First-principles data

DFT-r2SCAN gives the complex formed by S at a substitutional site and the F interstitial in diamond-cubic germanium (expt. lattice, Q = -1) a Bader charge of one Ge atom 2.4 Å from the defect center (lower value of the 2 types at that distance) of 0.22 e, a Ge QTAIM charge (single atom, 2.4 Å from the defect centre, higher-valued of 2 site types there) of 0.53 e, an average Bader charge of 2 Ge atoms 2.8 Å from the defect center of 0.30 e, a net Bader charge of one germanium atom located 3.5 Å from the centre of the defect of 0.05 e, an average Bader charge of 2 Ge atoms 3.8 Å from the defect center of 0.00 e and an average Bader charge of 2 Ge atoms 3.9 Å from the defect center of 0.01 e.